DFT results

| Formula | System | Functional | Remark | Distance between Pd and the closest atom [Å] |
|---|---|---|---|---|
| an extra Pd atom in amorphous Si3N4 | charge -1, mean over cells' lowest sites | r²SCAN | this method missed its lab check; a learned potential made the glass; the guest binds to a flaw of the glass in some cells; charge or spin leaves the guest in some cells | 2.15 |